Simulation summary

ordered Sc₀.₁₂₅Al₀.₈₇₅N (space group Cm), Ni substituting for Sc, an ordered alloy by DD-RSH-CAM (remark: this method missed its lab check on levels) -> emission FWHM at room temperature for electron capture in charge state 0 0.67 eV
Hf(NH₃)* on Hf/N-terminated HfN(100) by r2SCAN+rVV10//rev-vdW-DF2 (remark: the same calculation in rev-vdW-DF2 missed its lab check; the program warned about an electronic state) -> ΔE_form with Hf(s) and NH₃(g) as reference states 1.02 eV